The (1 0 0) face of potassium monophosphide (KP) (P2₁2₁2₁) (slab thickness = 6.0 Å) was studied in PBEsol+D3(BJ) (remark: doubtful: it includes the strain energy of another functional's geometry), where its surface energy σ equals 0.53 J m⁻².